Computed values

TaNi2Te2 (Pnma), r2SCAN structure, axes b < a < c by r²SCAN with spin–orbit coupling (remark: without dispersion, so weakly bound layers or chains may lie too far apart) -> ballistic conductance per area (across the (001) plane) 0.0429 ×10¹⁵ S/m², ballistic conductance per area (across the (100) plane) 0.371 ×10¹⁵ S/m², ballistic conductance per area (across the (010) plane) 0.404 ×10¹⁵ S/m², ballistic conductance per area (across the (110) plane) 0.401 ×10¹⁵ S/m², ballistic conductance per area (across the (101) plane) 0.350 ×10¹⁵ S/m², ballistic conductance per area (across the (011) plane) 0.397 ×10¹⁵ S/m²
Al-doped m-HfO<sub>2</sub> (P21/c), 6.25 cat% Al, with 1.56% compensating O vacancies, relaxed lattice parameters and positions (zero stress), one Hf<sub>30</sub>Al<sub>2</sub>O<sub>63</sub> SQS, no configurational averaging by DFT (r2SCAN) -> mean static permittivity (at fixed strain) 17.3, lowest principal static permittivity (at fixed strain) 14.6, middle principal static permittivity (at fixed strain) 17.7, highest principal static permittivity (at fixed strain) 19.5
gas-phase reaction P(iBu)Cl2 → PCl2 + iBu by a collision-limit estimate on PBE0-D3(BJ) (remark: not checked against measurements) -> log10 of an upper bound on the high-pressure rate constant in s⁻¹ (200 °C) -10.7, log10 of an upper bound on the high-pressure rate constant in s⁻¹ (300 °C) -5.3, log10 of an upper bound on the high-pressure rate constant in s⁻¹ (400 °C) -1.5
a-TiO<sub>2</sub> (4.1 OH/nm²), reaction Ru(tmm)(CO)3 → Ru(tmm)(CO)2* + CO (Ru(tmm)(CO)3 = tricarbonyl(trimethylenemethane)ruthenium) at a full inhibitor layer of aniline (bound by aniline + OH* → C6H6N* + H2O; 2.7 per nm²), 1.46 nm² surface unit cell, gas-phase pressure of 10 Pa by transition-state theory on rev-vdW-DF2//r²SCAN+rVV10 (remark: not checked against measurements; from a constrained structure, not a true saddle; one patch of a glass that a learned potential made; with estimated vibrations) -> log10 of the rate constant of the reaction from the adsorbed state in s⁻¹ (250 °C) -3.7
SiH3 adsorbed on Ru(0001), with a quarter layer of O in hcp hollows (2×2), coverage 0.99 per nm², intact by r²SCAN+rVV10 (remark: at best metastable, as a reacted form is lower in r2SCAN+rVV10) -> net Bader charge on the adsorbate 0.22 e, work function change on adsorption -0.11 eV, magnitude of the adsorbate's Hirshfeld spin moment 0.00 μB
Al<sub>2</sub>SiO<sub>5</sub> glass, reaction Si-O + NH3 → Si-NH2 + H-O of one molecule with one Si-O bond, at a representative 1.66 Å Si–O bond, with the attacked Si coordinated by 4 O, and the leaving O by 1 Si and 2 Al at 106° and 116° to that bond by rev-vdW-DF2 on r²SCAN+rVV10 geometries (remark: barely checked against measurements; a learned potential made the glass; other bonds change too; probably about 0.2 eV too low, to judge by coupled cluster on molecules; the search is unsure in glasses with a metal; includes the molecule's move from another atom, where it may react more easily; the attacked bond doesn't fully break) -> activation barrier (from the molecule's lowest state beside the bond) 2.66 eV
Mg + Kr system (two neutral atoms in free space), ΔE = E<sub>pair</sub> − ΣE_atom, lowest electronic state identified by scalar-relativistic ωB97M-V (remark: not checked against measurements) -> interaction energy (0.2 Å apart) 8261.1 eV, interaction energy (0.25 Å apart) 5181.5 eV, interaction energy (0.3 Å apart) 3389.4 eV, interaction energy (0.35 Å apart) 2306.8 eV, interaction energy (0.4 Å apart) 1634.3 eV, interaction energy (0.45 Å apart) 1201.2 eV
Σ43 (761)[-111] symmetric tilt grain boundary in bcc Mo by PBEsol + Landauer transport (remark: the same calculation in r2SCAN missed its lab check) -> specific resistance 0.596 fΩ m², mean electron reflection probability 42.0 %, Landauer conductance per area 0.7034 ×10¹⁵ S/m²
a vacancy of In beside a vacancy of Se in free-standing monolayer InSe by r²SCAN+rVV10 (remark: such values missed their lab check) -> transition level above valence band (0/-1) 1.03 eV, transition level below conduction band (0/-1) 1.04 eV, transition level relative to the vacuum level (0/-1) -5.24 eV
Lu5Ir3 (P63/mcm), r2SCAN structure by r²SCAN + Boltzmann transport with a constant relaxation time (remark: this method missed its lab check on Hall coefficients for a constant mean free path; the mean Hall coefficient's sign depends on the scattering that is assumed; may not be converged) -> ordinary weak-field Hall coefficient at 295 K (negative if electron-like) (field along a) 1.04 ×10⁻¹⁰ m³/C, ordinary weak-field Hall coefficient at 295 K (negative if electron-like) (field along c) 1.20 ×10⁻¹⁰ m³/C, ordinary weak-field Hall coefficient at 295 K (negative if electron-like) (averaged over directions) 1.09 ×10⁻¹⁰ m³/C
one hafnium adatom on unsupported graphene with a 555–777 reconstructed divacancy, at the top of the penetration barrier by r²SCAN+rVV10 (remark: the spin state depends on the k-mesh) -> Hirshfeld moment of Hf 0.00 μB, net spin moment 0 μB
gas-phase dissociation BH3(PH3)⁻ (in loosely held pieces) → BH2(PH3)⁻ (rearranged) + H by ωB97M-V//ωB97X-D3(BJ) (remark: not checked against measurements; the ion is at best metastable; a dipole-bound anion wouldn't show in this basis) -> dissociation energy at 0 K 0.75 eV
Ce-substituted Pca2₁ ZrO<sub>2</sub>, 6.25% of cation sites, no applied stress, random alloy modelled by one Zr<sub>30</sub>Ce<sub>2</sub>O<sub>64</sub> SQS, single-domain, axis convention: 1 the longest axis, 3 parallel to P on the fluorite-referenced branch by DFT (LDA) (remark: not checked against measurements) -> elastic constant C44 84 GPa, elastic constant C55 88 GPa, elastic constant C66 123 GPa
a free-standing (110) film of 2 cation layers cut from tetragonal (P42/nmc) HfO2, indexed on a 3.6 × 3.6 × 5.2 Å cell, with 2 H2O taken up on each face per 26 Å² cell by HSE06 on r²SCAN+rVV10 geometries (remark: not checked against measurements) -> energy relative to the bulk monoclinic (P21/c) phase and free H2O at 0 K 48.3 meV per cation, energy of the crystal that it was cut from relative to the bulk monoclinic (P21/c) phase 154.7 meV per cation
the reaction CH2* → CH* + H* on Al-terminated γ-TiAl(110) by harmonic transition-state theory on RPBE//rev-vdW-DF2 -> log10 of the forward rate constant in s⁻¹ (200 °C) 9.0, log10 of the forward rate constant in s⁻¹ (300 °C) 9.7, log10 of the forward rate constant in s⁻¹ (400 °C) 10.3, log10 of the backward rate constant in s⁻¹ (300 °C, per site at unit coverages) 6.3
InGaZnO<sub>4</sub> (IGZO) (No. 10), Hf<sub>In</sub>-Va<sub>O</sub> complex, ordered cation arrangement, In site coordinated by 6 O (mean bond 2.19 Å), O site coordinated by 1 Ga + 3 In (mean bond 2.15 Å), magnetization 1 μB in the +2 charge state and 0 μB in the +1 charge state, metastable geometry in the +1 charge state by hybrid DFT (HSE06) (remark: one charge is never the lowest (negative U); the pair isn't bound at some charges) -> mass-weighted displacement ΔQ between the charge states (+2/+1) 4.37 amu^½ Å, largest displacement of an atom between the charge states (+2/+1) 0.25 Å
C adatom layer on the Si-terminated (112) face of tetragonal-phase MoSi<sub>2</sub>, 1.24 nm² surface supercell by RPBE//rev-vdW-DF2 (remark: not checked against measurements; the surface itself rearranges; may be far too high, as forms that rebuild the surface were set aside) -> mean formation energy per adsorbate (7.3 per nm², against CH4(g) and H2(g)) 2.67 eV, mean formation energy per adsorbate (8.9 per nm², against CH4(g) and H2(g)) 2.72 eV
a-GaZnO (Ga:Zn = 1:2), O atom (bonded to 4 Zn; 3.57 Å from the defect) at interstitial H (charge -1; as a hydroxyl; nearest metals Zn at 2.4 Å, Ga at 2.5 Å, Zn at 2.5 Å, Zn at 2.5 Å and Ga at 3.0 Å) by HSE06 on r²SCAN geometries (remark: such values missed their lab check; a learned potential made the glass; metals trap two of the electrons, and in HSE06 such forms are almost never as stable as charge +1) -> quadrupole coupling C_Q of ¹⁷O 5.02 MHz
S + Sr system (two neutral atoms in free space), lowest state found, impact parameter b = 0, vs. E<sub>cm</sub> by scalar-relativistic r²SCAN (remark: not checked against measurements) -> distance of closest approach (at 1 eV) 1.839 Å, distance of closest approach (at 3 eV) 1.765 Å, distance of closest approach (at 10 eV) 1.595 Å, distance of closest approach (at 30 eV) 1.341 Å, distance of closest approach (at 100 eV) 1.049 Å, distance of closest approach (at 300 eV) 0.780 Å
adsorbed indium cluster of 4 atoms on the clean Ta-terminated θ-TaN(0001) surface, most stable isomer lying flat on the surface by DFT (PBEsol) -> shortest In-In distance within the cluster 2.92 Å, shortest distance to a surface Ta atom 2.85 Å, net Bader charge on the cluster -0.24 e, net Hirshfeld spin moment on the cluster 0.0 μB, adhesion energy against the free cluster frozen in this shape (positive if bound) 10.15 eV
gas-phase reaction cyclo[C(CH3)CH2CH2CHCHCH] → cyclo[C(CH3)CH2CHCHCHCH] + H by rev-vdW-DF2//PBE0-D3(BJ) -> reaction enthalpy at 298 K 301.1 kJ/mol
monoclinic zirconia, point defect N<sub>i</sub>, charge +3, C1 symmetry, local vibrational mode: the 3rd highest of 3 by PBEsol at r²SCAN's lattice (remark: its lab check passed, but had no case like this) -> harmonic wavenumber 856 cm-1
reaction Rh(cod)(Cp)* → Rh(cyclo[CH2CH2CHCHCH2CHCHCH])(Cp)* + H* on Rh(111) precovered with 5.1 H per nm², 1.57 nm² cell, cod: 1,5-cyclooctadiene by harmonic transition-state theory on r²SCAN+rVV10//rev-vdW-DF2 (remark: the same calculation in rev-vdW-DF2 missed its lab check on clean surfaces' barriers; the slab's lower magnetic state isn't used; may be too fast, as any rise to the separated fragments isn't counted) -> log10 of the forward rate constant in s⁻¹ (200 °C) 5.6, log10 of the forward rate constant in s⁻¹ (300 °C) 7.0, log10 of the forward rate constant in s⁻¹ (400 °C) 8.0
dimerized Si(100) (2×1) with a monolayer of H, one on each dimer atom, F atom (in F4S, which has no bond to the surface; bonded to S; F-S 1.68 Å; one of 2 alike) of reacted SF6 (split into F4S (with no bond to the surface) and 2 × F (on Si)), adsorption density 0.85 nm⁻² by r²SCAN+rVV10 (remark: other products may be lower) -> height above the adsorbate-free surface's top heavy atom 1.9 Å
a-InGaO (In:Ga = 1:2), O atom (bonded to 3 In and 1 Ga at 2.11 to 2.31 Å), quenched structure 2, no defects by r²SCAN with semicore states (remark: such values missed their lab check; a learned potential made the glass) -> quadrupole coupling C_Q of ¹⁷O -2.27 MHz
hydroxylated α-cristobalite SiO<sub>2</sub>(101) (single silanols, 4.9 OH/nm²), band of the O-H stretch of hydrogen-bonded OH bonded to Mo and Si (one mode per cell) at the reacting site after the step Mo(CO)6 → Mo(CO)5* + CO, 1.6 nm² supercell by r²SCAN+rVV10 (remark: the product may have lower forms) -> mean length of the stretching bonds 0.977 Å, Cartesian force constant between the bond's two atoms (along the bond) 43.2 eV/Å², hydrogen-bond length from H to O 2.07 Å
dissociation of adsorbed SiClI into SiI* and Cl* on Si-terminated NbSi<sub>2</sub>(10-12) by RPBE//rev-vdW-DF2 -> activation barrier from the adsorbed reactant 0.38 eV
clean AlN(10-10), O atom (in ClMoO2; bonded to Mo) of reacted MoO2Cl2 (split into ClMoO2 (on Al and N) and Cl (on Al)), adsorption density 1.08 nm⁻² by HSE06 ΔSCF on r²SCAN+rVV10 geometries (remark: not checked against measurements; other products may be lower) -> core-level O 1s binding-energy shift (relative to O bonded to Mo in gaseous MoO2Cl2) -3.18 eV
gaseous SiI3OCH(CH3)2, 10 Pa in N<sub>2</sub> carrier gas at 100 Pa by unimolecular rate theory on PBE0-D3(BJ) (remark: the same calculation in ωB97M-V missed its lab check on main-group rates) -> log10 of the total one-step unimolecular decomposition rate in s⁻¹ (100 °C) -15.8, log10 of the total one-step unimolecular decomposition rate in s⁻¹ (200 °C) -9.5, log10 of the total one-step unimolecular decomposition rate in s⁻¹ (300 °C) -5.4, log10 of the total one-step unimolecular decomposition rate in s⁻¹ (400 °C) -2.4, temperature at which the total one-step unimolecular decomposition rate reaches 0.01 s⁻¹ 420 °C
Pd<sub>9</sub>Zr<sub>5</sub>P<sub>7</sub> (No. 38), at the r2SCAN equilibrium geometry, lattice constants ordered a < c < b by r²SCAN with spin–orbit coupling + Boltzmann transport with a constant relaxation time (remark: the same calculation in r2SCAN missed its lab check on Hall coefficients for a constant mean free path; a component's sign depends on the scattering that is assumed) -> ordinary weak-field Hall coefficient at 295 K (negative if electron-like) (field along a) -1.54 ×10⁻¹⁰ m³/C, ordinary weak-field Hall coefficient at 295 K (negative if electron-like) (field along b) -4.47 ×10⁻¹⁰ m³/C, ordinary weak-field Hall coefficient at 295 K (negative if electron-like) (field along c) 49.3 ×10⁻¹⁰ m³/C, ordinary weak-field Hall coefficient at 295 K (negative if electron-like) (averaged over directions) 14.4 ×10⁻¹⁰ m³/C
process OsOCl<sub>3</sub>(g) + e⁻ → OsCl<sub>3</sub>(g) + O⁺(g) + 2e⁻ by r²SCAN-D4//ωB97X-D3(BJ) (remark: not checked against measurements) -> thermochemical threshold energy at 0 K 19.12 eV
atomic Cl adsorbed on hydroxylated α-Al2O3(0001), with 5.1 terminal OH and 5.1 bridging OH per nm², 0.73/nm² coverage by HSE06-D3//r²SCAN+rVV10 (remark: not checked against measurements) -> adsorption energy (negative if bound) -0.83 eV, adsorption energy (against half a free Cl2 molecule) 0.49 eV